Computed values

Formula	Space group	Case	Functional	Remark	Result
PdAuAl2	P4/mmm	-	r2SCAN	-	E_form -0.60 eV atom⁻¹
Ti3MoPd2	P-3m1	-	MACE-MPA-0 (machine-learned potential)	-	bulk modulus B0 165 GPa
Ba3Bi2	R-3c	-	PBEsol	-	bulk modulus B0 21 GPa
LaAlTiO5	C2/c	+1.5% (001) biaxial strain	PBEsol	-	average volume per atom 12.7 Å³/atom
RuNi2Pt2Pd	P4/mmm	(001) plane strained biaxially by +2%, remaining dimensions unchanged	PBEsol+DMFT	-	largest local d moment surviving at long times in the paramagnet 0.430 μB; maximum short-time (τ = 0) d-shell moment 1.633 μB; quasiparticle mass enhancement 1/Z 1.931
C8H6N2O2Te4	P-1	-	HSE06+D3(BJ)	doubtful: it includes the strain energy of another functional's geometry	E_form 0.06 eV atom⁻¹
Co2NiAl	P4/mmm	-	PBEsol	-	E_form -0.26 eV atom⁻¹
Mg2CdZn2O5	I-4m2	-	B3PW91	-	calculated minimum vertical band gap 3.012 eV
K6H2ClF3	Cm	-	SevenNet-0 (machine-learned potential)	-	average volume per atom 23.0 Å³/atom
PtCo2Ni2Al5	R3m	-	PET-OMat-S (machine-learned potential)	-	average volume per atom 12.5 Å³/atom
CaSr3Pd	I4mm	-	PBEsol	-	lowest optical-branch frequency at the BZ center (negative for an imaginary mode) 61.30 cm⁻¹
epsilon-Ni3N	-	-	PBEsol	-	DOS near EF (about ±0.2 eV) 0.598 states/eV per atom
Y2AuCd	Fm-3m	-	r2SCAN	-	bulk modulus B0 77 GPa
Ru2RhAl4	R-3m	-	MACE-MPA-0 (machine-learned potential)	-	E_form -0.64 eV atom⁻¹
AgCuAlInS4	I-4	-	MACE-MPA-0 (machine-learned potential)	-	average volume per atom 21.8 Å³/atom
CoNi2Ge	P4/mmm	in the unit cell of CoNi2Sn	vdW-DF-C09	-	net magnetization 0.28 μ_B/atom
TaMo3S2Se4Te2	P3m1	-	rev-vdW-DF2	-	ρ 7.264 g/cm3; average nearest-neighbor distance 2.584 angstrom; unit-cell parameter a 3.310 angstrom; c 26.60 angstrom; average distance from the Ta site to its 6 nearest neighbors 2.809 angstrom
TiNi2Al5	P2/m	-	EAM (force field)	-	bulk modulus B0 81 GPa
Ta4RhIn	I422	-	r2SCAN	-	E_form 0.10 eV atom⁻¹
Fe3Cu4	R3	(10-10) plane strained biaxially by +4.5%, remaining dimensions unchanged	HSE12	doubtful: the cells may be in different spin or electronic states, so their differences needn't come from the stated change	net magnetization 1.38 μ_B/atom
TiMo3W2PtIr	Pm	-	PET-OMat-S (machine-learned potential)	without LO-TO splitting	highest phonon wavenumber at q = 0 (without LO–TO splitting) 343 cm⁻¹
Hg2ZnSb2	P3m1	+0.5% biaxial strain in the (0001) plane	PET-OMAD-S (machine-learned potential)	-	average volume per atom 25.1 Å³/atom
W2Ir3Pt3	P-6m2	-	PBEsol	-	DOS near EF (about ±0.2 eV) 0.938 states/eV per atom
Pb4Si7C	Pm	-	optB88-vdW	-	DOS near EF (about ±0.4 eV) 0.245 states/eV per atom